Computed values

Calculations on Hf2ZrTiN4 in P3m1 with PET-OMAD-S (machine-learned potential) yield a volume per atom of 11 Å³ per atom.
With r2SCAN meta-GGA, we obtain for the (010) facet of orthorhombic Al2B3As3Sb2 in Imm2 (7.5 Å slab) (remark: doubtful: the cells may differ in a second way, such as a distortion that only some of them made, so their differences needn't come from the stated change) an E_surf of 0.8 J m⁻².